DFT results

Ti2AlC MAX phase [#194] (no grain boundaries, completely diffuse surface scattering, orientation average) was studied in r2SCAN + a Boltzmann size-effect model (remark: not checked against measurements; its bulk resistivity comes from a calculation that missed its lab check), where its resistivity of a 5 nm wide square wire at 295 K equals 71.5 uOhm cm, its resistivity of a 10 nm wide square wire at 295 K equals 43.4 uOhm cm, its resistivity of a 20 nm wide square wire at 295 K equals 29.2 uOhm cm and its resistivity of a 50 nm wide square wire at 295 K equals 20.9 uOhm cm.
PtAg3 [#221] (no grain boundaries, completely diffuse surface scattering, orientation average) was studied in r2SCAN + SOC + a Boltzmann size-effect model (remark: not checked against measurements; its bulk resistivity comes from a calculation that missed its lab check), where its resistivity of a 5 nm wide square wire at 295 K equals 25.2 uOhm cm, its resistivity of a 10 nm wide square wire at 295 K equals 14.2 uOhm cm, its resistivity of a 20 nm wide square wire at 295 K equals 8.55 uOhm cm and its resistivity of a 50 nm wide square wire at 295 K equals 5.10 uOhm cm.
Mg [I4/mmm] ((001) top surface, current in that plane and perpendicular to [100], single crystal with fully diffuse surfaces) was studied in r2SCAN + a Boltzmann size-effect model (remark: not checked against measurements; in this method it relaxed into a higher symmetry; the lattice has imaginary phonons at 295 K in one or more functionals), where its resistivity of a 5 nm wide square wire at 295 K equals 18.9 uOhm cm, its resistivity of a 10 nm wide square wire at 295 K equals 11.1 uOhm cm and its resistivity of a 20 nm wide square wire at 295 K equals 7.16 uOhm cm.
ε-Cu3Sn [#59] (orientation-averaged, single crystal, fully diffuse surfaces, a < b) was studied in r2SCAN + SOC + a Boltzmann size-effect model (remark: not checked against measurements; its bulk resistivity comes from a calculation that missed its lab check), where its resistivity of a 5 nm wide square wire at 295 K equals 25.6 uOhm cm, its resistivity of a 10 nm wide square wire at 295 K equals 15.9 uOhm cm, its resistivity of a 20 nm wide square wire at 295 K equals 11.0 uOhm cm and its resistivity of a 50 nm wide square wire at 295 K equals 8.03 uOhm cm.
scandium monogermanide [#63] (single-crystalline, (010) top surface, I ∥ [001], specularity parameter p = 0 at all surfaces) was studied in r2SCAN + a Boltzmann size-effect model (remark: not checked against measurements; its bulk resistivity comes from a calculation that missed its lab check), where its resistivity of a 5 nm wide square wire at 295 K equals 20.4 uOhm cm, its resistivity of a 10 nm wide square wire at 295 K equals 15.7 uOhm cm and its resistivity of a 20 nm wide square wire at 295 K equals 13.2 uOhm cm.
Within r2SCAN + a Boltzmann size-effect model, Ru2NbAl [Fm-3m] ((110) top surface, current in that plane and perpendicular to [1-10], single crystal with fully diffuse surfaces) (remark: not checked against measurements; its bulk resistivity comes from a calculation that missed its lab check; it has a gap in HSE06, so may be no metal) is found to have a resistivity of a 5 nm wide square wire at 295 K of 293 uOhm cm, a resistivity of a 10 nm wide square wire at 295 K of 177 uOhm cm and a resistivity of a 20 nm wide square wire at 295 K of 116 uOhm cm.
Within r2SCAN + a Boltzmann size-effect model, LaCu2 [P6/mmm] ((10-11) top surface, current along [-12-10], single crystal with fully diffuse surfaces) (remark: not checked against measurements; its bulk resistivity comes from a calculation that missed its lab check) is found to have a resistivity of a 5 nm wide square wire at 295 K of 31.6 uOhm cm, a resistivity of a 10 nm wide square wire at 295 K of 24.1 uOhm cm and a resistivity of a 20 nm wide square wire at 295 K of 20.2 uOhm cm.
Within r2SCAN + a Boltzmann size-effect model, C15 Al2Ca [#227] (single-crystalline, (001) top surface, I ∥ [110], specularity parameter p = 0 at all surfaces) (remark: not checked against measurements; its bulk resistivity comes from a calculation that missed its lab check) is found to have a resistivity of a 5 nm wide square wire at 295 K of 25.6 uOhm cm, a resistivity of a 10 nm wide square wire at 295 K of 18.5 uOhm cm and a resistivity of a 20 nm wide square wire at 295 K of 14.4 uOhm cm.
Within r2SCAN + a Boltzmann size-effect model, alpha-diplatinum silicide (single-crystalline, (001) top surface, I ∥ [100], specularity parameter p = 0 at all surfaces) (remark: not checked against measurements; its bulk resistivity comes from a calculation that missed its lab check) is found to have a resistivity of a 5 nm wide square wire at 295 K of 43.8 uOhm cm, a resistivity of a 10 nm wide square wire at 295 K of 24.3 uOhm cm and a resistivity of a 20 nm wide square wire at 295 K of 14.4 uOhm cm.
Within RPBE + a Boltzmann size-effect model, L12 TiIr3 [Pm-3m] (averaged over orientations, single crystal with fully diffuse surfaces) (remark: not checked against measurements; its bulk resistivity comes from a calculation that missed its lab check) is found to have a resistivity of a 5 nm wide square wire at 295 K of 29.7 uOhm cm, a resistivity of a 10 nm wide square wire at 295 K of 21.5 uOhm cm, a resistivity of a 20 nm wide square wire at 295 K of 17.4 uOhm cm and a resistivity of a 50 nm wide square wire at 295 K of 15.0 uOhm cm.
Pb [Fm-3m] ((111) top surface, current along [10-1], single crystal with fully diffuse surfaces) was studied in r2SCAN + a Boltzmann size-effect model (remark: not checked against measurements; the phonons aren't converged; the lattice has imaginary phonons at 295 K in one or more functionals), where its resistivity of a 5 nm wide square wire at 295 K equals 35.4 uOhm cm, its resistivity of a 10 nm wide square wire at 295 K equals 26.3 uOhm cm and its resistivity of a 20 nm wide square wire at 295 K equals 21.9 uOhm cm.
CoSn-type NiIn (J ⟂ [0001] within the (10-10) surface plane, single crystal, Fuchs-Sondheimer-type diffuse surfaces with p = 0) was studied in r2SCAN + a Boltzmann size-effect model (remark: not checked against measurements; its bulk resistivity comes from a calculation that missed its lab check), where its resistivity of a 5 nm wide square wire at 295 K equals 98.2 uOhm cm, its resistivity of a 10 nm wide square wire at 295 K equals 63.9 uOhm cm and its resistivity of a 20 nm wide square wire at 295 K equals 44.6 uOhm cm.
ScCo2Si2 [I4/mmm] ((101) top surface, current along [010], single crystal with fully diffuse surfaces) was studied in r2SCAN + a Boltzmann size-effect model (remark: not checked against measurements; its bulk resistivity comes from a calculation that missed its lab check), where its resistivity of a 5 nm wide square wire at 295 K equals 58.0 uOhm cm, its resistivity of a 10 nm wide square wire at 295 K equals 38.6 uOhm cm and its resistivity of a 20 nm wide square wire at 295 K equals 28.4 uOhm cm.
Within r2SCAN + a Boltzmann size-effect model, CuAu-type LiBi (J ⟂ [001] within the (110) surface plane, single crystal, Fuchs-Sondheimer-type diffuse surfaces with p = 0) (remark: not checked against measurements; its bulk resistivity comes from a calculation that missed its lab check) is found to have a resistivity of a 5 nm wide square wire at 295 K of 29.2 uOhm cm, a resistivity of a 10 nm wide square wire at 295 K of 18.8 uOhm cm and a resistivity of a 20 nm wide square wire at 295 K of 13.8 uOhm cm.
α-Rh2As (no grain boundaries, completely diffuse surface scattering, orientation average) was studied in RPBE + a Boltzmann size-effect model (remark: not checked against measurements; its bulk resistivity comes from a calculation that missed its lab check), where its resistivity of a 5 nm wide square wire at 295 K equals 25.2 uOhm cm, its resistivity of a 10 nm wide square wire at 295 K equals 15.1 uOhm cm, its resistivity of a 20 nm wide square wire at 295 K equals 9.98 uOhm cm and its resistivity of a 50 nm wide square wire at 295 K equals 6.87 uOhm cm.
hexagonal close-packed osmium (J ⟂ [0001] within the (11-20) surface plane, single crystal, Fuchs-Sondheimer-type diffuse surfaces with p = 0) was studied in r2SCAN + a Boltzmann size-effect model (remark: not checked against measurements), where its resistivity of a 5 nm wide square wire at 295 K equals 20.7 uOhm cm, its resistivity of a 10 nm wide square wire at 295 K equals 14.3 uOhm cm and its resistivity of a 20 nm wide square wire at 295 K equals 11.2 uOhm cm.
Within r2SCAN + a Boltzmann size-effect model, CaPt5 [#191] (single-crystalline, (10-10) top surface, I ∥ [0001], specularity parameter p = 0 at all surfaces) (remark: not checked against measurements; its bulk resistivity comes from a calculation that missed its lab check) is found to have a resistivity of a 5 nm wide square wire at 295 K of 20.4 uOhm cm, a resistivity of a 10 nm wide square wire at 295 K of 17.3 uOhm cm and a resistivity of a 20 nm wide square wire at 295 K of 15.4 uOhm cm.
hcp ruthenium [#194] (no grain boundaries, completely diffuse surface scattering, orientation average) was studied in RPBE + a Boltzmann size-effect model (remark: not checked against measurements), where its resistivity of a 5 nm wide square wire at 295 K equals 17.0 uOhm cm, its resistivity of a 10 nm wide square wire at 295 K equals 12.0 uOhm cm, its resistivity of a 20 nm wide square wire at 295 K equals 9.46 uOhm cm and its resistivity of a 50 nm wide square wire at 295 K equals 7.97 uOhm cm.
Within r2SCAN + a Boltzmann size-effect model, D022 vanadium trialuminide (single-crystalline D0_22 phase, (001) top surface, I ∥ [100], specularity parameter p = 0 at all surfaces) (remark: not checked against measurements; its bulk resistivity comes from a calculation that missed its lab check) is found to have a resistivity of a 5 nm wide square wire at 295 K of 293 uOhm cm, a resistivity of a 10 nm wide square wire at 295 K of 173 uOhm cm and a resistivity of a 20 nm wide square wire at 295 K of 110 uOhm cm.
α-molybdenum disilicide [#139] (J ⟂ [100] within the (001) surface plane, single crystal, Fuchs-Sondheimer-type diffuse surfaces with p = 0) was studied in r2SCAN + a Boltzmann size-effect model (remark: not checked against measurements; its bulk resistivity comes from a calculation that missed its lab check), where its resistivity of a 5 nm wide square wire at 295 K equals 105 uOhm cm, its resistivity of a 10 nm wide square wire at 295 K equals 64.3 uOhm cm and its resistivity of a 20 nm wide square wire at 295 K equals 42.1 uOhm cm.
YMgCu4 [#216] (single-crystalline, (110) top surface, I ∥ [1-10], specularity parameter p = 0 at all surfaces) was studied in r2SCAN + a Boltzmann size-effect model (remark: not checked against measurements; its bulk resistivity comes from a calculation that missed its lab check), where its resistivity of a 5 nm wide square wire at 295 K equals 37.3 uOhm cm, its resistivity of a 10 nm wide square wire at 295 K equals 25.1 uOhm cm and its resistivity of a 20 nm wide square wire at 295 K equals 19.1 uOhm cm.
Within r2SCAN + a Boltzmann size-effect model, D022-TiGa3 (single-crystalline, (110) top surface, I ∥ [1-11], specularity parameter p = 0 at all surfaces) (remark: not checked against measurements; its bulk resistivity comes from a calculation that missed its lab check) is found to have a resistivity of a 5 nm wide square wire at 295 K of 41.9 uOhm cm, a resistivity of a 10 nm wide square wire at 295 K of 26.9 uOhm cm and a resistivity of a 20 nm wide square wire at 295 K of 19.3 uOhm cm.
CsCl-type ruthenium aluminide (no grain boundaries, completely diffuse surface scattering, orientation average) was studied in RPBE + a Boltzmann size-effect model (remark: not checked against measurements; its bulk resistivity comes from a calculation that missed its lab check), where its resistivity of a 5 nm wide square wire at 295 K equals 18.9 uOhm cm, its resistivity of a 10 nm wide square wire at 295 K equals 12.9 uOhm cm, its resistivity of a 20 nm wide square wire at 295 K equals 9.94 uOhm cm and its resistivity of a 50 nm wide square wire at 295 K equals 8.25 uOhm cm.
ZrIr [Cmcm] (averaged over orientations, single crystal with fully diffuse surfaces) was studied in r2SCAN + SOC + a Boltzmann size-effect model (remark: not checked against measurements; its bulk resistivity comes from a calculation that missed its lab check), where its resistivity of a 5 nm wide square wire at 295 K equals 91.5 uOhm cm, its resistivity of a 10 nm wide square wire at 295 K equals 59.1 uOhm cm, its resistivity of a 20 nm wide square wire at 295 K equals 42.7 uOhm cm and its resistivity of a 50 nm wide square wire at 295 K equals 33.0 uOhm cm.
LiPt7 [#225] (no grain boundaries, completely diffuse surface scattering, orientation average) was studied in r2SCAN + a Boltzmann size-effect model (remark: not checked against measurements; its bulk resistivity comes from a calculation that missed its lab check), where its resistivity of a 5 nm wide square wire at 295 K equals 22.4 uOhm cm, its resistivity of a 10 nm wide square wire at 295 K equals 16.6 uOhm cm, its resistivity of a 20 nm wide square wire at 295 K equals 13.7 uOhm cm and its resistivity of a 50 nm wide square wire at 295 K equals 12.1 uOhm cm.
YNi2Ge2 [#139] (single-crystalline, (100) top surface, I ∥ [010], specularity parameter p = 0 at all surfaces) was studied in r2SCAN + a Boltzmann size-effect model (remark: not checked against measurements; its bulk resistivity comes from a calculation that missed its lab check), where its resistivity of a 5 nm wide square wire at 295 K equals 57.7 uOhm cm, its resistivity of a 10 nm wide square wire at 295 K equals 43.5 uOhm cm and its resistivity of a 20 nm wide square wire at 295 K equals 36.1 uOhm cm.
L12 ZrIr3 [#221] (single-crystalline, (110) top surface, I ∥ [001], specularity parameter p = 0 at all surfaces) was studied in r2SCAN + a Boltzmann size-effect model (remark: not checked against measurements; its bulk resistivity comes from a calculation that missed its lab check), where its resistivity of a 5 nm wide square wire at 295 K equals 26.5 uOhm cm, its resistivity of a 10 nm wide square wire at 295 K equals 17.8 uOhm cm and its resistivity of a 20 nm wide square wire at 295 K equals 13.4 uOhm cm.
L21 ScNi2In (single-crystalline, (110) top surface, I ∥ [1-10], specularity parameter p = 0 at all surfaces) was studied in r2SCAN + a Boltzmann size-effect model (remark: not checked against measurements; its bulk resistivity comes from a calculation that missed its lab check), where its resistivity of a 5 nm wide square wire at 295 K equals 35.7 uOhm cm, its resistivity of a 10 nm wide square wire at 295 K equals 24.6 uOhm cm and its resistivity of a 20 nm wide square wire at 295 K equals 19.3 uOhm cm.
Within r2SCAN + a Boltzmann size-effect model, niobium tin carbide MAX phase [#194] (J ⟂ [1-100] within the (11-20) surface plane, single crystal, Fuchs-Sondheimer-type diffuse surfaces with p = 0) (remark: not checked against measurements; its bulk resistivity comes from a calculation that missed its lab check) is found to have a resistivity of a 5 nm wide square wire at 295 K of 70.7 uOhm cm, a resistivity of a 10 nm wide square wire at 295 K of 49.9 uOhm cm and a resistivity of a 20 nm wide square wire at 295 K of 39.7 uOhm cm.
CrB-type nickel monoboride (single-crystalline, (010) top surface, I ∥ [100], specularity parameter p = 0 at all surfaces) was studied in r2SCAN + a Boltzmann size-effect model (remark: not checked against measurements; its bulk resistivity comes from a calculation that missed its lab check), where its resistivity of a 5 nm wide square wire at 295 K equals 47.5 uOhm cm, its resistivity of a 10 nm wide square wire at 295 K equals 28.9 uOhm cm and its resistivity of a 20 nm wide square wire at 295 K equals 19.7 uOhm cm.
Within RPBE + a Boltzmann size-effect model, Ca2Pd3Ge [#166] (no grain boundaries, completely diffuse surface scattering, orientation average) (remark: not checked against measurements; its bulk resistivity comes from a calculation that missed its lab check) is found to have a resistivity of a 5 nm wide square wire at 295 K of 63.2 uOhm cm, a resistivity of a 10 nm wide square wire at 295 K of 39.6 uOhm cm, a resistivity of a 20 nm wide square wire at 295 K of 27.5 uOhm cm and a resistivity of a 50 nm wide square wire at 295 K of 20.4 uOhm cm.
Within r2SCAN + a Boltzmann size-effect model, AuCu3-type ScPd3 (J ⟂ [001] within the (110) surface plane, single crystal, Fuchs-Sondheimer-type diffuse surfaces with p = 0) (remark: not checked against measurements; its bulk resistivity comes from a calculation that missed its lab check) is found to have a resistivity of a 5 nm wide square wire at 295 K of 41.8 uOhm cm, a resistivity of a 10 nm wide square wire at 295 K of 27.1 uOhm cm and a resistivity of a 20 nm wide square wire at 295 K of 19.3 uOhm cm.